First-principles data

We ran PBEsol on L12 Ir3Ti (at 20 GPa) and found that its average DOS within approximately ±0.2 eV of the Fermi level is 0.605 states/eV per atom and its mean Fermi velocity ⟨vF⟩ is 5.315 10⁵ m/s.
When AgAu2In6Ni3 in R-3 (+4.5% biaxial strain in the (0001) plane) is calculated with r2SCAN, the mean atomic volume is 20.9 Å³/atom.
When HfMoNiSi2 in I-4m2 (on the lattice of HfCoNiSi2) is calculated with HSE06, the calculated VBM–CBM gap is 0.00 eV.
When HfNi5 in F-43m is calculated with HSE06, the mean atomic volume is 12.4 Å³/atom.
We ran GFN1-xTB (tight binding) on Ag2BeBr2I2 in Fmm2 and found that its average electron effective mass is 0.44 mₑ.
We ran HSE06 on Cd3PbS4 in Cm (on the lattice of PbCd3Se4) (remark: without LO-TO splitting) and found that its top zone-centre optical mode is 262 cm⁻¹.
When La2O2Te in I4/mmm (+1.5% uniaxial strain along [110]) is calculated with r2SCAN, the min. optical phonon freq. at Γ (imag. as negative) is 66.44 cm⁻¹, the average lattice thermal conductivity at 300 K is 7.589 W/m·K, the 300 K lattice thermal conductivity (LTC) transverse to the c axis is 9.403 W/m·K, the phonon thermal conductivity along the c-axis at 300 K is 3.962 W/m·K and the κl,avg (300 K, no isotope scattering) is 7.777 W/m·K.
We ran r2SCAN on CuGe2PdSc in I-4m2 (-1.2% biaxial strain in the (001) plane) (remark: without LO-TO splitting) and found that its top zone-centre optical mode is 304 cm⁻¹.